Computed values

Calculations on Ge in place of one Ni atom in the top plane of the ferromagnetic Ni(100) surface with r2SCAN+rVV10 on rescaled rev-vdW-DF2 geometries (remark: the same calculation in rev-vdW-DF2 missed its lab check on pure metals) yield a substitution energy of Ge for Ni relative to solid Ge and ferromagnetic bulk Ni of -1.66 eV and an energy of segregation from the corresponding site 5.2 Å deep to this site (negative if favorable) of -0.84 eV.
Calculations on a single Al_Sc defect 2.6 Å beneath the Sc-terminated ScSi(010) surface (axes c < a < b) with BEEF-vdW on rescaled rev-vdW-DF2 geometries (remark: the same calculation in rev-vdW-DF2 missed its lab check on pure metals) yield an Al_Sc defect formation energy with chemical potentials from solid Al and solid Sc of 2.46 eV.
Calculations on substitutional C at the Co site 0.7 Å below the Si-terminated CoSi₂(111) surface with r2SCAN+rVV10 on rescaled rev-vdW-DF2 geometries (remark: the same calculation in rev-vdW-DF2 missed its lab check on pure metals; the thin clean slab is slightly more stable with its upper planes slid) yield a substitution energy with C referenced to gas-phase CH₄ minus 2 H₂ and Co to ferromagnetic bulk Co of 3.97 eV and an energy of segregation from the corresponding site 3.8 Å deep to this site (negative if favorable) of -0.33 eV.
Calculations on a single B_Si defect 4.6 Å beneath the Si-terminated NiSi₂(111) surface with r2SCAN+rVV10 on rescaled rev-vdW-DF2 geometries (remark: the same calculation in rev-vdW-DF2 missed its lab check on pure metals) yield a substitution energy E_sub with BH₃ gas minus 3/2 H₂ as the B reservoir and solid Si as the Si reservoir of 0.46 eV.
With BEEF-vdW on rescaled rev-vdW-DF2 geometries, we obtain for Sb in place of one Si atom 3.1 Å below the Si-terminated C54-TiSi2(111) surface (axes a < b < c) (remark: the same calculation in rev-vdW-DF2 missed its lab check on pure metals; the clean surface is partly reconstructed) a substitution energy E_sub with SbH₃ gas minus 3/2 H₂ as the Sb reservoir and solid Si as the Si reservoir of -0.05 eV and an energy of segregation from the corresponding site 4.4 Å deep to this site (negative if favorable) of -0.04 eV.
Calculations on Pt in place of one Si atom in the top plane of the Si-terminated tetragonal MoSi2(112) surface with r2SCAN+rVV10 on rescaled rev-vdW-DF2 geometries (remark: the same calculation in rev-vdW-DF2 missed its lab check on pure metals) yield a Pt_Si defect formation energy with chemical potentials from solid Pt and solid Si of 0.52 eV and an energy of segregation from the corresponding site 4.4 Å deep to this site (negative if favorable) of -1.84 eV.
Calculations on a substitutional H impurity at a lattice site 4.4 Å beneath the (110) surface of W (H sits at the side of the vacancy, whose formation is included) with BEEF-vdW on rescaled rev-vdW-DF2 geometries (remark: the same calculation in rev-vdW-DF2 missed its lab check on pure metals) yield a substitution energy (H taken from gaseous ½ H2, W returned to solid W) of 3.29 eV.
Calculations on P in place of one Ir atom 0.7 Å below the stepped Ir(211) surface with BEEF-vdW on rescaled rev-vdW-DF2 geometries (remark: the same calculation in rev-vdW-DF2 missed its lab check on pure metals) yield a substitution energy E_sub with PH₃ gas minus 3/2 H₂ as the P reservoir and solid Ir as the Ir reservoir of -0.69 eV and an energy of segregation from the corresponding site 4.6 Å deep to this site (negative if favorable) of -1.86 eV.
Calculations on Cl in place of one N atom 2.4 Å below the N-terminated ε-TaN(10-11) surface with RPBE on rescaled rev-vdW-DF2 geometries (remark: the same calculation in rev-vdW-DF2 missed its lab check on pure metals; metastable, as the impurity lies over 1 eV lower away from the site) yield a substitution energy (Cl taken from gaseous HCl minus ½ H2, N returned to gaseous NH3 minus 3/2 H2) of 5.50 eV and an energy of segregation from the corresponding site 4.8 Å deep to this site (negative if favorable) of -0.26 eV.
With rev-vdW-DF2, we obtain for a substitutional Ge impurity at a lattice site 2.4 Å beneath the (111) surface of Al (remark: this method missed its lab check on pure metals) a Ge_Al defect formation energy with chemical potentials from solid Ge and solid Al of 0.34 eV and an energy of segregation from the corresponding site 4.7 Å deep to this site (negative if favorable) of -0.06 eV.
Calculations on Al substituting for one Ti atom at a depth of 5.1 Å in Si/Ti-terminated Ti₅Si₃(0001) with r2SCAN+rVV10 on rescaled rev-vdW-DF2 geometries (remark: the same calculation in rev-vdW-DF2 missed its lab check on pure metals; the slab may have a lower magnetic state; run without spin, though it may be magnetic) yield an Al_Ti defect formation energy with chemical potentials from solid Al and solid Ti of 1.39 eV.
With r2SCAN+rVV10 on rescaled rev-vdW-DF2 geometries, we obtain for Ni/Si-terminated NiSi(010) with one Ni atom 5.0 Å below the surface replaced by O (axes b < a < c, O relaxes off the site) (remark: the same calculation in rev-vdW-DF2 missed its lab check on pure metals) a substitutional defect formation energy E_f (μ_O from gas-phase H₂O minus H₂, μ_Ni from the ferromagnetic elemental solid) of 2.35 eV.
Calculations on Ti in place of one Mo atom in the top plane of the Mo(100) surface with RPBE on rescaled rev-vdW-DF2 geometries (remark: the same calculation in rev-vdW-DF2 missed its lab check on pure metals; a whole plane shifted sideways, so it may depend on the slab's size) yield a Ti_Mo defect formation energy with chemical potentials from solid Ti and solid Mo of -0.95 eV and an energy of segregation from the corresponding site 4.6 Å deep to this site (negative if favorable) of -0.44 eV.
With r2SCAN+rVV10 on rescaled rev-vdW-DF2 geometries, we obtain for one germanium atom incorporated in MnP-type RhSi at the rhodium lattice site 0.8 Å below the (011) surface terminated by silicon (axes b < a < c, Ge relaxes off the site) (remark: the same calculation in rev-vdW-DF2 missed its lab check on pure metals; metastable, as the impurity lies lower away from the site) a Ge_Rh defect formation energy with chemical potentials from solid Ge and solid Rh of 2.05 eV.
Calculations on a substitutional Cl impurity at a lattice site 1.8 Å beneath the (100) surface of Cu with r2SCAN+rVV10 on rescaled rev-vdW-DF2 geometries (remark: the same calculation in rev-vdW-DF2 missed its lab check on pure metals; metastable, as the impurity lies over 1 eV lower away from the site) yield a substitution energy of Cl for Cu (Cl referenced to gas-phase HCl minus ½ H₂, Cu to solid Cu) of 2.47 eV and an energy of segregation from the corresponding site 5.4 Å deep to this site (negative if favorable) of 0.09 eV.
With rev-vdW-DF2, we obtain for a substitutional N impurity at a lattice site 4.3 Å beneath the (111) surface of Rh (N relaxes off the site) (remark: this method missed its lab check on pure metals) a substitution energy E_sub with NH₃ gas minus 3/2 H₂ as the N reservoir and solid Rh as the Rh reservoir of 3.71 eV.